First-principles data

Within r²SCAN, a neutral Se vacancy in Cr5Te6Se2 (space group C2/m) (26-atom cell) is found to have a density of states within about 0.4 eV of the Fermi energy of 0.313 states/eV per atom, a spin polarization around the Fermi energy of 68.46 %, a total magnetization of the cell of 30.18 Bohr magnetons and a maximum spin magnetic moment on a single atom of 3.434 Bohr magnetons. Within LDA, a neutral Au-on-Ga antisite in Au6Cu3Ga2 (space group P-1) (33-atom cell) is found to have a density of states within about 0.4 eV of the Fermi energy of 0.281 states/eV per atom. Within TASK, a gallium-on-gold substitution (Ga_Au) in Rh2AuIn intermetallic (space group P4/mmm) (x_Ga = 25%) is found to have a density of states within about 0.4 eV of the Fermi energy of 0.683 states/eV per atom. Au substituting for Ti in B11 TiAg (space group P4/nmm) (1 in 16) was studied in GGA-PBEsol, where its density of states within about 0.4 eV of the Fermi energy equals 0.684 states/eV per atom. Within LDA, neutral magnesium on the yttrium site (Mg_Y) in MgLa2Y intermetallic (space group C2/m) (32 atoms/cell) is found to have a density of states within about 0.4 eV of the Fermi energy of 1.196 states/eV per atom. Within r²SCAN, a magnesium-on-indium substitution (Mg_In) (site 1 of 2) in Sc12TiIn3 intermetallic (space group P4/mmm) (1 out of 6) is found to have a density of states within about 0.4 eV of the Fermi energy of 1.334 states/eV per atom. Cd substituting for In (site 1 of 2) in CaIn6Sn (space group P4/mmm) (1 in 24) was studied in N12 (remark: doubtful), where its density of states within about 0.4 eV of the Fermi energy equals 0.427 states/eV per atom. CrPd2Au intermetallic (space group P4/mmm) was studied in r2SCAN+SOC, where its density of states within about 0.4 eV of the Fermi energy equals 0.872 states/eV per atom, its maximum spin magnetic moment on a single atom equals 3.631 Bohr magnetons and its largest orbital moment magnitude on any atom equals 0.026 Bohr magnetons.